Cl$_{4}$CrI$_{2}$V (#12) was studied in HSE06 (remark: not the ground state), where its hole mass (harmonic mean over directions) equals 2.946 m_e and its largest spin moment on one atom equals 2.948 μB.
A free-standing 2D crystal of As$_{2}$STe$_{2}$ (#166) (1L) was studied in r2SCAN+rVV10, where its hole mass (harmonic mean over directions) equals 0.359 m_e.
A free-standing 2D crystal of BiGe$_{2}$Sb$_{3}$Te$_{8}$ (#6) (1L) was studied in rev-vdW-DF2, where its hole mass (harmonic mean over directions) equals 0.422 m_e.
GaInSe$_{3}$ (#9) was studied in r²SCAN, where its hole mass (harmonic mean over directions) equals 0.388 m_e, its shear modulus (Hill average) equals 16.77 GPa, its Young's modulus (Hill average) equals 42.36 GPa, its Poisson's ratio (Hill average) equals 0.263, its longitudinal speed of sound in a polycrystal equals 3.201 km/s and its transverse speed of sound in a polycrystal equals 1.816 km/s.
Within r²SCAN, F$_{6}$RuTl (#166) is found to have a hole mass (harmonic mean over directions) of 2.086 m_e and a largest spin moment on one atom of 2.170 μB.
Within r2SCAN+SOC, AgIn$_{2}$PSe$_{2}$ (#119) (remark: doubtful: the gap is so narrow that the bands may be inverted) is found to have a hole mass (harmonic mean over directions) of 0.128 m_e.
Mg$_{5}$S$_{4}$Se$_{2}$Sr (#5) was studied in SCAN+rVV10, where its hole mass (harmonic mean over directions) equals 0.539 m_e.
Pt$_{2}$S$_{2}$Se$_{4}$Zr (#8) was studied in rVV10, where its hole mass (harmonic mean over directions) equals 0.576 m_e, its shear modulus (Hill average) equals 21.88 GPa, its Young's modulus (Hill average) equals 55.73 GPa and its Poisson's ratio (Hill average) equals 0.273.
Within GLLB-SC, Ga2SiTe (I-42d) is found to have a hole mass (harmonic mean over directions) of 0.176 m_e.
Within PBEsol+D3(BJ), RbTlCdSe2 (C2/m) is found to have a hole mass (harmonic mean over directions) of 0.956 m_e.
Cs2ThI4Br2 (I4/mmm) was studied in HSE06 (remark: doubtful), where its hole mass (harmonic mean over directions) equals 1.052 m_e.
H$_{2}$O$_{6}$P$_{2}$Zr (#147) was studied in rVV10, where its hole mass (harmonic mean over directions) equals 3.321 m_e.